Calculations on a v_V^{0} center in LaV2Si2C in P4/mmm (periodic cell with 24 atoms) with HSE06 yield a spin polarisation near the Fermi level of -2.90 %, a net spin moment of the cell of 5.416 μB and a largest spin moment on one atom of 0.829 μB.

Calculations on Ru3Co2Ni2 in R-3m with r2SCAN yield a volume of 12.3 Å³/atom.

Calculations on Bi substituting for Zn in orthorhombic ZnSiN2 in Pna21 (1 in 8) with r2SCAN yield a substitution energy of 5.79 eV.

Calculations on B substituting for C in TaMoCN in P-3m1 (1 in 8) with PBEsol yield a density of states within about 0.4 eV of the Fermi level of 0.302 states/eV per atom.

With PET-OMAD-S (machine-learned potential), we obtain for Ti7VMo4Co4 in Immm (dopants on nearby sites) an interaction energy of the pair (negative for attraction) of 0.002 eV.

Calculations on Cl substituting for O (5-fold site) in Cd2SnO4 in Pbam (1 in 16) with HSE06 (remark: doubtful: it includes the strain energy of another functional's geometry) yield a substitution energy of 2.69 eV.

Calculations on tetragonal zircon bismuth vanadate with HISS+SOC yield a calculated smallest direct gap of 4.054 eV.

Calculations on Ni2GaO4 in I41/amd with r2SCAN+rVV10 yield a density of states within about 0.4 eV of the Fermi level of 0.400 states/eV per atom, a spin polarisation near the Fermi level of 95.42 % and a largest spin moment on one atom of 1.353 μB.

With HSE06, we obtain for a W_Ti center (next to 2 Au, 6 Ga and 4 Ti) in Ti6AuGa5 in Immm (sublattice concentration 1/18) (remark: doubtful: it includes the strain energy of another functional's geometry) a substitution energy of 1.05 eV.

Experimentally, TeO2 (phase not stated) has a refractive index of 2.26 (at 633 nm, circularly polarised light). With LAK, we obtain for tellurium dioxide in Pmc21 an onset of strong absorption (10 per μm) of 4.353 eV, a reflectance at 589 nm of 13.90 %, a refractive index at 589 nm of 2.189, an extinction coefficient at 589 nm of 0.000, a refractive index at 193 nm of 2.181 and an extinction coefficient at 193 nm of 1.528.

Calculations on Ta4CoAl in P4/mcc with r2SCAN yield a density of states within about 0.4 eV of the Fermi level of 0.783 states/eV per atom.

With SevenNet-0 (machine-learned potential), we obtain for the (110) surface of Ga8Sn in I4/mmm (18.4 Å film) a surface energy of 0.33 J/m2.

With PET-OMat-S (machine-learned potential), we obtain for AgHg2AlS4 in I-42m an elastic constant C44 of 25.41 GPa, a Poisson's ratio (Hill average) of 0.351, a longitudinal speed of sound in a polycrystal of 3.746 km/s, a transverse speed of sound in a polycrystal of 1.795 km/s and an elastic Debye temperature of 207.8 K.

Calculations on a v_Au^{0} center in Ag2AuVS4 in I-42m (32-atom supercell, referenced to the pure elements) with MS0 (remark: doubtful: it includes the strain energy of another functional's geometry) yield a formation energy of -0.17 eV.

With MACE-MPA-0 (machine-learned potential), we obtain for a Cl_S center in a sheet of TaSSe (sublattice concentration 1/12) a substitution energy of -0.36 eV.

Calculations on Mg3Gd2Ni2(110) in Cmmm (11.4 Å thick) with HISS yield a magnetic moment of 2.15 μB/atom.